Calculated properties

formula & system & theory & remark & result \\
\hline
bare RuAl(110) & surface Al atom (bonded to 6 Ru and 3 Al, and to Cl of the adsorbate; level with the adsorbate-free surface's top heavy atom) beside reacted HCl (split into Cl (on Al and Ru) and H (on Ru)), coverage 1.00 per nm² & RPBE ΔSCF on r2SCAN+rVV10 geometries & its lab check passed, but had no case like this; its calibration, in a metal, may not carry over; other products may be lower & core-level Al 2p3/2 binding energy (from the Fermi level, calibrated to one measured line) 72.35 eV \\
bare α-Al2O3(0001) & surface Al atom (bonded to 3 O, and to I of the adsorbate; 0.5 Å above the adsorbate-free surface's top heavy atom) beside reacted TiI4 (split into I3Ti (on Al and O) and I (on Al)), coverage 0.73 per nm² & PBEsol ΔSCF on r2SCAN+rVV10 geometries & its lab check passed, but had no case like this; its calibration, in a metal, may not carry over; other products may be lower & core-level Al 2p3/2 binding energy (from the vacuum level of the adsorbate-free surface, calibrated to one measured line) 77.67 eV \\
clean NiAl(110) & surface Al atom (bonded to 6 Ni and 3 Al, and to S of the adsorbate; 0.1 Å above the adsorbate-free surface's top heavy atom) beside intact adsorbed COS, 1.08 nm⁻² coverage & r2SCAN ΔSCF on r2SCAN+rVV10 geometries & its lab check passed, but had no case like this; its calibration, in a metal, may not carry over; at best metastable, as a reacted form is lower & core-level Al 2p3/2 binding energy (from the Fermi level, calibrated to one measured line) 72.68 eV \\
AlN(10$\bar{1}$0) with coadsorbed NH$_{2}$ and H, one on each first-layer Al and N atom, respectively & surface Al atom (bonded to 4 N; 1.7 Å below the surface's top heavy atom; one of 6 alike) & PBEsol ΔSCF on r2SCAN+rVV10 geometries & its lab check passed, but had no case like this; its calibration, in a metal, may not carry over & core-level Al 2p3/2 binding energy (from the vacuum level, calibrated to one measured line) 77.24 eV \\
bare Al(111) surface & surface Al atom (bonded to 9 Al, and to Hf of the adsorbate; level with the adsorbate-free surface's top heavy atom; one of 2 alike) beside intact adsorbed HfCl4, 0.91 nm⁻² coverage & r2SCAN ΔSCF on r2SCAN+rVV10 geometries & its lab check passed, but had no case like this & core-level Al 2p3/2 binding energy (from the Fermi level, calibrated to one measured line) 72.40 eV; core-level Al 2p3/2 binding-energy shift (relative to the substrate's own line) -0.25 eV; initial-state part of the Al 2p3/2 shift (relative to the substrate's own line) -0.27 eV; final-state (screening) part of the Al 2p3/2 shift (relative to the substrate's own line) 0.02 eV \\